We ran r2SCAN+rVV10 on rescaled r2SCAN geometries on Ar bound to the Zr vacancy in ZrSi<sub>2</sub> in Cmcm (remark: not checked against measurements) and found that its log10 of the vacancy-to-host-atom ratio at which half of the argon is trapped at 100 °C is -46.4, its log10 of the vacancy-to-host-atom ratio at which half of the argon is trapped at 400 °C is -25.6 and its log10 of the vacancy-to-host-atom ratio at which half of the argon is trapped at 800 °C is -15.9.
We ran r2SCAN on Ar bound to the Al vacancy in AlMo<sub>3</sub> in Pm-3n (remark: not checked against measurements) and found that its log10 of the vacancy-to-host-atom ratio at which half of the argon is trapped at 100 °C is -85.2, its log10 of the vacancy-to-host-atom ratio at which half of the argon is trapped at 400 °C is -47.9 and its log10 of the vacancy-to-host-atom ratio at which half of the argon is trapped at 800 °C is -30.6.
We ran RPBE on rescaled r2SCAN geometries on Ar bound to a monovacancy in Al in Fm-3m (remark: not checked against measurements; the small cell strains the interstitial, raising its energy) and found that its log10 of the vacancy-to-host-atom ratio at which half of the argon is trapped at 100 °C is -40.0, its log10 of the vacancy-to-host-atom ratio at which half of the argon is trapped at 400 °C is -21.7 and its log10 of the vacancy-to-host-atom ratio at which half of the argon is trapped at 800 °C is -13.3.
When Ar bound to the O vacancy in RuO<sub>2</sub> in P4<sub>2</sub>/mnm is calculated with PBEsol on rescaled r2SCAN geometries (remark: not checked against measurements; run without spin, though r2SCAN would give the crystal moments; the small cell strains the interstitial, raising its energy), the log10 of the vacancy-to-host-atom ratio at which half of the argon is trapped at 100 °C is -68.8, the log10 of the vacancy-to-host-atom ratio at which half of the argon is trapped at 400 °C is -38.2 and the log10 of the vacancy-to-host-atom ratio at which half of the argon is trapped at 800 °C is -24.0.